hexagonal Zr2NiSiP (P6_3/mmc, No. 194) / r2SCAN meta-GGA / crystallographic density Dx: 6.00 g/cc / energy above the convex hull of competing phases: 18 meV/atom / energy of cohesion: 5.99 eV/atom / density of states at the Fermi level: 0.51 per eV per atom
tetragonal lanthanum iridium aluminum silicide LaIrAl4Si2 (P4/mmm, No. 123) / r2SCAN meta-GGA / bulk elastic modulus: 110 GPa